DFT results

| formula | space group | system | theory | ionization potential [eV] |
|---|---|---|---|---|
| Yb2O2(CN2) | P-3m1 | (01-11) surface, ending in O over N, from the bulk band edges | DFT (r2SCAN) | 5.62 |